{"compound": "gas-phase dissociative ionization e⁻ + TaCl5(thf) → TaCl4(thf)⁺ + Cl + 2 e⁻", "system": "thf: tetrahydrofuran", "method": "ωB97M-V//ωB97X-D3(BJ)", "remark": "not checked against measurements", "0 K thermochemical threshold energy [eV]": 10.15}